First-principles data

bare Pt(111) vs. a-SiO2 (4.1 OH/nm²), initial uptake of (1-ethyl-1,4-cyclohexadiene)(ethylbenzene)ruthenium with no inhibitor, precursor at 10 Pa | transition-state theory on optB88-vdW//r2SCAN+rVV10 (no better than guessing on published processes) (remark: r2SCAN+rVV10 missed its lab check on sticking probabilities; first steps on ideal surfaces, not a film's selectivity; one patch of a glass that a learned potential made; the limits are for a further step that takes 1 s or no time; the reference surface relaxed to a lower form; the slab has a lower form; this approach missed its lab check on selectivity; uptake on Pt(111) may be too high; uptake on SiO2 is rough) | lower limit of log10 r_uptake(Pt(111)) − log10 r_uptake(SiO2) at 250 °C 0.0 | lower limit of log10 r_uptake(Pt(111)) − log10 r_uptake(SiO2) at 350 °C 0.0 | maximum log10 ratio of uptake rates, Pt(111) over SiO2, at 250 °C (upper bound) 4.6 | maximum log10 ratio of uptake rates, Pt(111) over SiO2, at 350 °C (upper bound) 5.8